LaMg6Zn2 [P4/mmm, #123] by DFT (r2SCAN) → bandwidth of hyperbolic dispersion 0.00 eV, mean imaginary dielectric constant ε₂ due to interband transitions at wavelengths of 800 to 2500 nm 44
Hf4Ni3P8 [P-4m2, #115] by DFT (r2SCAN) → bandwidth of hyperbolic dispersion 0.00 eV, mean imaginary dielectric constant ε₂ due to interband transitions at wavelengths of 800 to 2500 nm 43
Ca3Mg2In2 [Immm] by DFT (r2SCAN) → bandwidth of hyperbolic dispersion 0.26 eV, mean imaginary dielectric constant ε₂ due to interband transitions at wavelengths of 800 to 2500 nm 33
SrPdZn2Al [Imm2] by DFT (r2SCAN) → bandwidth of hyperbolic dispersion 0.00 eV, mean imaginary dielectric constant ε₂ due to interband transitions at wavelengths of 800 to 2500 nm 44
CaNi4Ga2 [P42/mnm, #136] by DFT (r2SCAN) → bandwidth of hyperbolic dispersion 0.00 eV, mean imaginary dielectric constant ε₂ due to interband transitions at wavelengths of 800 to 2500 nm 39
Ti3Co2In3 [P-62m, #189] by DFT (r2SCAN) → bandwidth of hyperbolic dispersion 0.00 eV, mean imaginary dielectric constant ε₂ due to interband transitions at wavelengths of 800 to 2500 nm 34
Ca4Cu3Ge [Pmm2] by DFT (r2SCAN) → bandwidth of hyperbolic dispersion 0.00 eV, mean imaginary dielectric constant ε₂ due to interband transitions at wavelengths of 800 to 2500 nm 27
Ca5ScZn6 [Cmmm, #65] by DFT (r2SCAN) → bandwidth of hyperbolic dispersion 0.00 eV, mean imaginary dielectric constant ε₂ due to interband transitions at wavelengths of 800 to 2500 nm 24
CaMgPd2In4 [Amm2, #38] by DFT (r2SCAN) → bandwidth of hyperbolic dispersion 0.00 eV, mean imaginary dielectric constant ε₂ due to interband transitions at wavelengths of 800 to 2500 nm 38
BaAg3In4 [P4/mmm, #123] by DFT (r2SCAN) → bandwidth of hyperbolic dispersion 0.00 eV, mean imaginary dielectric constant ε₂ due to interband transitions at wavelengths of 800 to 2500 nm 40
BaNiPdAs2 [I-4m2, #119] by DFT (r2SCAN) → bandwidth of hyperbolic dispersion 0.00 eV, mean imaginary dielectric constant ε₂ due to interband transitions at wavelengths of 800 to 2500 nm 19
Zr3Nb [Cmcm, #63] by DFT (r2SCAN) → bandwidth of hyperbolic dispersion 0.00 eV, mean imaginary dielectric constant ε₂ due to interband transitions at wavelengths of 800 to 2500 nm 61
Y2Ni3Ge [R-3m, #166] by DFT (r2SCAN) → bandwidth of hyperbolic dispersion 0.00 eV, mean imaginary dielectric constant ε₂ due to interband transitions at wavelengths of 800 to 2500 nm 41
Rb3Y2HfS6 [C2/m, #12] by r²SCAN+rVV10 → bandwidth of hyperbolic dispersion 0.37 eV, mean imaginary dielectric constant ε₂ due to interband transitions at wavelengths of 800 to 2500 nm 0.23
AgCu2AlSe4 [I-42m, #121] by DFT (r2SCAN) → bandwidth of hyperbolic dispersion 0.00 eV, mean imaginary dielectric constant ε₂ due to interband transitions at wavelengths of 800 to 2500 nm 13
Y2Ga7 [P-3m1, #164] by DFT (r2SCAN) → bandwidth of hyperbolic dispersion 0.00 eV, mean imaginary dielectric constant ε₂ due to interband transitions at wavelengths of 800 to 2500 nm 62